DFT results

## Sr3In4Ge2 (C2/m, #12), (010) slab, 4.6 Å film
DFT-HSE06 results
remark: doubtful: it includes the strain energy of another functional's geometry
surface energy: 0.7 J/m²

## δ′-dititanium nitride, (101) slab, 11.2 Å film
HISS results
remark: doubtful: it includes the strain energy of another functional's geometry
surface energy: 2.8 J/m²

## Ti2Al5 (C2/m, #12), (100) slab, 5.7 Å film
EAM (force field) results
surface energy: 1.3 J/m²

## PtCu2Al (C2/m), (010) surface, 4.2 Å film
DFT-HSE06 results
remark: doubtful: it includes the strain energy of another functional's geometry
surface energy: 1.9 J/m²

## ScBiO4 (P2/c), (001) surface, 8.0 Å film
DFT-r2SCAN results
surface energy: 1.4 J/m²

## BaRu2O8 (C2/m, #12), (110) slab, 4.7 Å film
DFT-HSE06 results
remark: doubtful: it includes the strain energy of another functional's geometry
surface energy: 0.0 J/m²

## Ti3Ir2NiGa3 (P-62m), (10-10) surface, 6.1 Å film
DFT-HSE06 results
remark: doubtful: it includes the strain energy of another functional's geometry
surface energy: 2.7 J/m²

## ScPdP (P-62m, #189), (10-10) slab, 11.3 Å film
DFT-r2SCAN results
surface energy: 1.8 J/m²

## WRuGe2 (Fm-3m), (110) surface, 6.5 Å film
DFT-r2SCAN results
surface energy: 1.1 J/m²

## cadmium selenide (P4_2/mnm, #136), (001) slab, 8.6 Å film
MACE-MPA-0 (machine-learned potential) results
surface energy: 0.3 J/m²

## Hf3Ir2CuAl3 (P-62m), (10-10) surface, 12.4 Å film
DFT-PBEsol results
surface energy: 2.4 J/m²

## platinum monoboride (P-3m1, #164), (11-20) slab, 9.2 Å film
DFT-PBEsol results
surface energy: 2.1 J/m²